Formula  Symmetry  System  Theory  Result  observed
W$_3$MoO$_{12}$ (tungsten molybdenum oxide)  P4  ε$_{biax}$ = -1.5% in the (001) plane  GGA-PBEsol  a-axis length 5.161 Å; c 7.923 Å; ρ 6.604 g/cc; average distance from each atom to its closest neighbor 1.822 Å; shortest W nearest-neighbour distance 1.750 Å; first-shell W bond distance (max.) 1.899 Å  -
Sc$_3$Co$_2$Si$_3$ (scandium cobalt silicide)  Cmcm  under 5 GPa pressure  GGA-PBEsol  a-axis length 3.852 Å; b 9.724 Å; c 12.55 Å; ρ 4.761 g/cc; average distance from each atom to its closest neighbor 2.423 Å; shortest Si nearest-neighbour distance 2.234 Å  -
Ta3Nb2VN6  P-6  +0.5% uniaxial strain along [0001]  GGA-PBE  a-axis length 5.189 Å; c 5.789 Å; ρ 10.62 g/cc; average distance from each atom to its closest neighbor 2.076 Å; shortest N nearest-neighbour distance 2.035 Å; first-shell N bond distance (max.) 2.178 Å  -
Au-Ag compound AuAg  R$\bar{3}$m  -  GGA-PBE  a-axis length 2.930 Å; c 14.49 Å; ρ 14.10 g/cc; average distance from each atom to its closest neighbor 2.930 Å; minimum distance from Au to any other atom 2.930 Å  -
Mn-Fe-Pt-Ni compound Mn$_2$Fe$_2$PtNi$_3$  Amm2  under uniaxial strain of +1% in the [100] direction  GGA-PBEsol  a-axis length 2.656 Å; b 13.88 Å; c 5.170 Å; ρ 10.33 g/cc; average distance from each atom to its closest neighbor 2.496 Å; shortest Mn nearest-neighbour distance 2.487 Å  -
ZrSnPtSe$_6$ (zirconium tin platinum selenide)  R3  ε$_{biax}$ = -0.8% in the (0001) plane  rev-vdW-DF2  a-axis length 6.463 Å; c 18.39 Å; ρ 6.580 g/cc; average distance from each atom to its closest neighbor 2.585 Å; shortest Sn nearest-neighbour distance 2.712 Å; first-shell Sn bond distance (max.) 2.743 Å  -
NaMn4V3O12  Im-3  -  PBE+U  a-axis length 7.483 Å  -
GeSi5N8  I-4  -  GGA-PBEsol  a-axis length 6.501 Å; c 6.548 Å; ρ 3.901 g/cc; average distance from each atom to its closest neighbor 1.750 Å  -
dinickel germanide  P6$_3$/mmc  under 15 GPa pressure  r²SCAN  a-axis length 3.905 Å; c 4.900 Å; ρ 9.751 g/cc; average distance from each atom to its closest neighbor 2.320 Å; shortest Ni nearest-neighbour distance 2.255 Å; first-shell Ni bond distance (max.) 2.566 Å  Ni2Ge (NiAs type, P63/mmc) at ambient pressure: a = 3.95, c = 5.04 Å (composition may deviate from nominal)
InAl2As2Sb  P3m1  -  r²SCAN  a-axis length 4.209 Å; c 10.43 Å; ρ 4.567 g/cc; average distance from each atom to its closest neighbor 2.549 Å  -
Bi1 Sb3 Se3 Te3  -  2D slab  GGA-PBEsol  a-axis length 4.139 Å; b 7.174 Å; average distance from each atom to its closest neighbor 2.896 Å; thickness d from the bottommost to the topmost atom 7.131 Å; shortest Bi nearest-neighbour distance 2.871 Å; first-shell Bi bond distance (max.) 3.067 Å  -
Y$_6$ScAlN$_8$ (yttrium scandium aluminum nitride)  P2/m  under uniaxial strain of +1.5% in the [100] direction  GGA-PBEsol  a-axis length 5.902 Å; b 3.326 Å; c 11.00 Å; ρ 5.597 g/cc; average distance from each atom to its closest neighbor 2.333 Å; shortest Sc nearest-neighbour distance 2.269 Å  -
Zr-Al-Sn compound ZrAl$_2$Sn  Pmm2  under uniaxial strain of +1% in the [100] direction  GGA-PBE  a-axis length 3.108 Å; b 5.069 Å; c 5.160 Å; ρ 5.391 g/cc; first-shell Al bond distance (max.) 3.110 Å; mean transverse strain ε$_{trans}$ -0.237 %  -
Au-Cu compound Au$_7$Cu$_3$  C2  ε$_{biax}$ = -1.5% in the (100) plane  GGA-PBE  a-axis length 10.09 Å; b 4.920 Å; c 7.131 Å; ρ 15.72 g/cc; average distance from each atom to its closest neighbor 2.708 Å; shortest Cu nearest-neighbour distance 2.661 Å  -
La$_2$NiZnSb$_4$ (lanthanum nickel zinc antimonide)  P$\bar{4}$m2  ε$_{biax}$ = -1.6% in the (110) plane  GGA-PBEsol  a-axis length 4.312 Å; c 10.16 Å; ρ 7.816 g/cc; average distance from each atom to its closest neighbor 2.867 Å; shortest Ni nearest-neighbour distance 2.648 Å; first-shell Ni bond distance (max.) 2.648 Å  -
K$_5$AgSe$_3$ (potassium silver selenide)  P$\bar{6}$2m  ε$_{biax}$ = -1.5% in the (0001) plane  GGA-PBEsol  a-axis length 8.677 Å; c 4.781 Å; ρ 2.878 g/cc; average distance from each atom to its closest neighbor 2.936 Å; shortest Ag nearest-neighbour distance 2.568 Å; first-shell Ag bond distance (max.) 2.568 Å  -
iridium oxide  P4$_2$/mnm  ε$_{biax}$ = +0.5% in the (110) plane  GGA-PBE  a-axis length 4.534 Å; c 3.196 Å; ρ 11.33 g/cc; average distance from each atom to its closest neighbor 1.980 Å; shortest O nearest-neighbour distance 1.973 Å; first-shell O bond distance (max.) 2.018 Å  unstrained IrO2 (P42/mnm): density = 11.7 g/cm³; unstrained IrO2 (rutile, P42/mnm): a = 4.49, c = 3.14 Å
Bi1 Ge2 Na1 P4  I$\bar{4}$  -  GGA-PBE  a-axis length 6.521 Å; c 9.070 Å; ρ 4.315 g/cc; average distance from each atom to its closest neighbor 2.459 Å  -
TiSi  Cmmm  -  GGA-PBEsol  a-axis length 3.631 Å; b 4.106 Å; c 3.786 Å; ρ 4.470 g/cc; average distance from each atom to its closest neighbor 2.623 Å; shortest Ti nearest-neighbour distance 2.623 Å  TiSi (FeB type, Pnma): density = 4.34 g/cm³
WTi$_3$Si$_4$ (tungsten titanium silicide)  Pmm2  -  GGA-PBE  a-axis length 3.011 Å; b 8.155 Å; c 4.860 Å; ρ 6.119 g/cc; average distance from each atom to its closest neighbor 2.627 Å; shortest Ti nearest-neighbour distance 2.620 Å  -
Ga2 P1 Sb1  P3m1  -  GGA-PBE  a-axis length 4.131 Å; c 6.836 Å; ρ 4.802 g/cc; average distance from each atom to its closest neighbor 2.470 Å; shortest P nearest-neighbour distance 2.394 Å; first-shell P bond distance (max.) 2.490 Å  -
Ga8 P7 Sb1  Cm  under uniaxial strain of +4.5% in the [010] direction  GGA-PBE  a-axis length 26.71 Å; b 4.121 Å; c 6.739 Å; ρ 4.147 g/cc; average distance from each atom to its closest neighbor 2.402 Å; shortest P nearest-neighbour distance 2.343 Å  -
WSnSe4  P-6m2  -1.2% biaxial strain in the (0001) plane  rev-vdW-DF2  a-axis length 3.466 Å; c 13.13 Å; ρ 7.516 g/cc; average distance from each atom to its closest neighbor 2.651 Å; shortest Se nearest-neighbour distance 2.581 Å; first-shell Se bond distance (max.) 2.722 Å  -
Ge3 Pt4 Si3  P$\bar{6}$m2  -  GGA-PBE  a-axis length 4.021 Å; c 12.37 Å; ρ 10.38 g/cc; average distance from each atom to its closest neighbor 2.527 Å; shortest Pt nearest-neighbour distance 2.480 Å; first-shell Pt bond distance (max.) 2.791 Å  -